First-principles data

formula  symmetry  method  result
BeHg2Te3 (beryllium mercury telluride)  P3m1  PET-MAD-S 1.6 (machine-learned potential)  bulk modulus K 43 GPa
CsRbS2 (cesium rubidium sulfide)  Imm2  DFT (PBEsol)  lowest q = 0 optical phonon frequency ν_opt (minus sign if imaginary) 58.10 cm-1; direction-averaged optical dielectric constant 3.095; lattice thermal conductivity at 300 K, averaged over x, y and z 1.012 W m⁻¹ K⁻¹; lattice thermal conductivity (κxx + κyy + κzz)/3 at 300 K with one isotope per element 1.010 W m⁻¹ K⁻¹; n∞ (orientational average) 1.759
Y2Ni2Te (yttrium nickel telluride)  P-6m2  hybrid DFT (HSE06)  N(E) within ~0.2 eV of EF 0.773 states/eV per atom
intermetallic Ir2Au  I4/mmm  PET-OMAD-S (machine-learned potential)  lowest q = 0 optical phonon frequency ν_opt (minus sign if imaginary) 85.65 cm-1